Calculations on the C–Ti complex (C_O–Ti_Hf) in baddeleyite-type HfO₂ (defect charge -2, O site with CN = 4, host d(O–Hf) = 2.14–2.25 Å) with r2SCAN meta-GGA (remark: such values missed their lab check) yield an initial-state O 1s binding-energy shift from the perfect crystal (one atom 3.2 Å from the defect's centre, the higher in value of 2 sorts there) of -0.37 eV, an initial-state O 1s binding-energy shift from the perfect crystal (one atom 3.4 Å from the defect's centre, the lower in value of 2 sorts there) of -0.53 eV, an initial-state O 1s binding-energy shift from the perfect crystal (one atom 3.4 Å from the defect's centre, the higher in value of 2 sorts there) of -0.43 eV, an initial-state O 1s binding-energy shift from the perfect crystal (one atom 3.5 Å from the defect's centre) of -0.43 eV and an initial-state O 1s binding-energy shift from the perfect crystal (one atom 3.7 Å from the defect's centre) of -0.43 eV. With r2SCAN meta-GGA, we obtain for the La–Ta complex (La_Hf–Ta_Hf) in HfZrO₄ (No. 7) (polar orthorhombic, layer-by-layer Hf/Zr ordering on (001), defect charge 0) (remark: such values missed their lab check) an initial-state O 1s binding-energy shift from the perfect crystal (one atom 1.0 Å from the defect's centre) of 0.48 eV, an initial-state O 1s binding-energy shift from the perfect crystal (one atom 2.2 Å from the defect's centre) of -0.19 eV, an initial-state O 1s binding-energy shift from the perfect crystal (one atom 2.5 Å from the defect's centre, the 3rd highest in value of 3 sorts there) of -0.30 eV, an initial-state O 1s binding-energy shift from the perfect crystal (one atom 2.5 Å from the defect's centre, the 2nd highest in value of 3 sorts there) of 0.29 eV, an initial-state O 1s binding-energy shift from the perfect crystal (one atom 2.5 Å from the defect's centre, the highest in value of 3 sorts there) of 0.35 eV and an initial-state O 1s binding-energy shift from the perfect crystal (one atom 2.6 Å from the defect's centre) of 0.04 eV.